Computed values

According to DFT-PBE, trigonal La2YAl3O9 (space group P-3m1, trigonal) ([11-20] axis strained uniaxially by -0.8%) has an effective mass of electrons of 0.54 mₑ.
At the rev-vdW-DF2 level, orthorhombic H (space group Cmmm, orthorhombic) shows an effective mass of electrons of 0.84 mₑ.
At the DFT (r2SCAN) level, cubic perovskite CaSnO3 (space group Pm-3m) (at 1.5 GPa) shows an effective mass of electrons of 0.25 mₑ.
According to DFT (r2SCAN), luzonite Ga3AlAs4 (-1.2% biaxial strain parallel to (001)) has an effective mass of electrons of 0.09 mₑ.
According to PBE+D3, rhombohedral LuGaAl2O6 (space group R3, rhombohedral) (biaxially strained by +2.4% in the (10-10) plane, cell otherwise fixed) has an effective mass of electrons of 0.34 mₑ.
According to DFT (r2SCAN), rhombohedral Al4C3 (space group R-3m) (+1.5% biaxial strain in the (0001) plane) (remark: doubtful) has an effective mass of electrons of 0.35 mₑ.
According to PBE+D3(BJ), Sb2SSeI2 (space group P21/m) (-0.8% uniaxial strain along [001]) has an effective mass of electrons of 0.35 mₑ.
According to DFT-PBEsol, a nanosheet of CPH6F has an effective mass of electrons of 0.88 mₑ.
According to GFN1-xTB (tight binding), hexagonal W3MoSe8 (space group P-6m2, hexagonal) (+3% strain along [11-20], no Poisson relaxation) has an effective mass of electrons of 0.99 mₑ.
According to SCAN, orthorhombic GeSnO2 (space group Imma, orthorhombic) has an effective mass of electrons of 0.36 mₑ.
According to mBJ, alpha-NaH2N has an effective mass of electrons of 0.62 mₑ.
At the GLLB-SC level, GaAl2InO6 (space group R3) (+1.5% shear strain between [1-100] and [0001]) (remark: doubtful: the differences between the cells may be largely numerical noise or rounding) shows an effective mass of electrons of 0.35 mₑ.